First-principles data

HSE06 hybrid DFT predicts that a (110) film of CoPt5 (about 8 Å thick ({100} on the underlying cubic axes), with Ir for the outermost Co) has a total magnetic moment per atom of 0.6 μB/atom.
HISS predicts that the (100) face of EuCuGa3 intermetallic (space group I4mm) (8.4 Å slab) (remark: not the ground state) has a total magnetic moment per atom of 1.5 μB/atom.
HSEsol gives a (100)-oriented film of NbNi8 intermetallic (parent-cubic {110} orientation, thickness of about 11 Å, with replacement of the outermost nickel by cobalt) a total magnetic moment per atom of 0.8 μB/atom.
HSE06 hybrid DFT gives the (100) face of SrMnRhGe2 (strontium manganese rhodium germanide) (space group I-4m2) (8.2 Å slab) a total magnetic moment per atom of 0.7 μB/atom.
DFT (PBEsol) predicts that Sr2OsRhO6 (strontium osmium rhodium oxide) (space group R-3) has a total magnetic moment per atom of 0.3 μB/atom.
DFT (PBEsol) predicts that the (110) face of CoPdZn2 intermetallic (space group P4/mmm) (8.2 Å slab) has a total magnetic moment per atom of 0.3 μB/atom.
HSE06 hybrid DFT gives Ru2AgCuNi2 intermetallic (space group Pm) a total magnetic moment per atom of 0.9 μB/atom.
DFT (PBEsol) predicts that the (110) surface of Fe3Co3Ni (space group I4mm) (8.7 Å film) has a total magnetic moment per atom of 1.9 μB/atom.
r2SCAN meta-GGA predicts that UPdIn intermetallic (space group P-62m) has a total magnetic moment per atom of 0.9 μB/atom. In the lab, it shows a saturation moment per atom of 0.1 μB (ZrNiAl type, single crystal, square-up +-++- structure below 8.5 K, neutron diffraction).
HSE06 hybrid DFT predicts that the (100) face of SrCoNiP2 (strontium cobalt nickel phosphide) (space group I-4m2) (3.8 Å slab) has a total magnetic moment per atom of 0.2 μB/atom.
HSE06 hybrid DFT predicts that iron thioindate (space group I-42m) has a total magnetic moment per atom of 0.6 μB/atom.
r2SCAN meta-GGA predicts that Al2Mn2WCrMo2 (space group P-4m2) (remark: doubtful) has a total magnetic moment per atom of 1.0 μB/atom.
r2SCAN meta-GGA predicts that MnFe2Pt4Ni4 intermetallic (space group Immm) has a total magnetic moment per atom of 1.3 μB/atom.
r2SCAN meta-GGA predicts that the (11-20) surface of NbCoGe (space group P63mc) (6.0 Å film) has a total magnetic moment per atom of 0.4 μB/atom.
LDA+U gives neodymium tritelluride (space group Cmcm) (remark: doubtful: the run may have ended in a false, metastable or unconverged electronic or spin state) a total magnetic moment per atom of 0.8 μB/atom.
DFT (PBEsol) predicts that the B2 CuGd(110) surface (12.2 Å slab) (remark: doubtful) has a total magnetic moment per atom of 3.6 μB/atom.
MS-PBEl gives the (100) face of NdNi2P2 (neodymium nickel phosphide) (space group I4/mmm) (3.9 Å slab) a total magnetic moment per atom of 0.7 μB/atom.
HISS gives a two-dimensional crystal of Mn2SnS6 (manganese tin sulfide) (space group C2/m) (2-layer slab) a total magnetic moment per atom of 0.7 μB/atom.
DFT (PBEsol) predicts that the (10-10) face of Ti2NiAl3 intermetallic (space group P63/mmc) (13.2 Å slab) has a total magnetic moment per atom of 0.2 μB/atom.
r2SCAN meta-GGA gives the (100) face of Co3Pd intermetallic (space group I4/mmm) (5.4 Å slab) a total magnetic moment per atom of 1.6 μB/atom.
rVV10 predicts that a sheet of HfTi2VSe8 (space group P2/m) (2 layers) has a total magnetic moment per atom of 0.1 μB/atom.
DFT (PBEsol) predicts that Ru2Co2NiAl5 (space group Amm2) has a total magnetic moment per atom of 0.0 μB/atom.
HSEsol predicts that a two-dimensional crystal of Sn2MnO2Cl2 (space group C2/m) (2-layer slab) (remark: not the ground state) has a total magnetic moment per atom of 0.7 μB/atom.
HSE06 hybrid DFT gives TbCo2B2 (terbium cobalt boride) (space group I4/mmm) (remark: not the ground state) a total magnetic moment per atom of 1.2 μB/atom.